Calculated properties

Formula  Symmetry  Theory  Electronic heat capacity coefficient γ_el (r2SCAN functional) [mJ/(mol K²)]
N2 Sc1 Ti1  R-3m  r2SCAN with the coupling to phonons  4.52
H3 Pd1 Sc1  Cmcm  r2SCAN with the coupling to phonons  5.82
H3 Nb1 Y1 Zr1  P4/nmm  r2SCAN with the coupling to phonons  10.53
Pd3Pb  I4/mmm  r2SCAN with the coupling to phonons  3.89
C1 Ru1 Tc2  P-3m1  r2SCAN with the coupling to phonons  7.18
Ba1 H7 Rh2  Cmmm  r2SCAN with the coupling to phonons  2.62
In1 N1 Ti2  R-3m  r2SCAN with the coupling to phonons  9.57
Al1 Be2 Pd2 Sc1  Cmmm  r2SCAN with the coupling to phonons  14.33
Be2 Li1 Pt1  Fm-3m  r2SCAN with the coupling to phonons  4.53